DFT results

formula, case, method, remark, segregation energy from an interstitial site in bulk Au (negative if bound) (most stable site) [eV]
B segregated at the Σ5 (210)[001] symmetric tilt grain boundary in fcc Au, area per solute atom of 0.76 nm², RPBE, the same calculation in r2SCAN missed its lab check, -0.54